Computed values

monoclinic In-La-Au-Zn compound InLaAu2Zn2 (C2/m) by r2SCAN => E_f -0.53 eV per atom